Computed values

crystal, case, functional, remark, ⁶⁷Zn NMR quadrupolar coupling parameter C_Q [MHz]
underdense amorphous InGaZnO4 of density 5.24 g/cm³, "Zn atom (bonded to 4 O; 3.62 Å from the defect) at an O vacancy holding one H (charge +1; as H on metal; the missing O was bonded to 2 Ga and 1 Zn; nearest metals Ga at 1.8 Å, Zn at 2.0 Å, Ga at 2.7 Å, Zn at 3.1 Å and Zn at 3.6 Å)", HSE06 on r2SCAN geometries, such values missed their lab check; a learned potential made the glass, 33.4